Within r²SCAN with HSE06 band edges, substitutional silicon on the boron site (Si_B) in orthorhombic RbNa₂BO₃ (Pmmn, #59) is found to have a zero phonon line (hole capture at charge 0) of 2.43 eV, a relaxation energy (hole capture at charge 0) of 1.69 eV, a mean phonon energy (hole capture at charge 0) of 61 meV, a lower bound on the Huang Rhys factor (hole capture at charge 0) of 27.9 and a classical barrier to nonradiative capture (hole capture at charge 0) of 0.08 eV.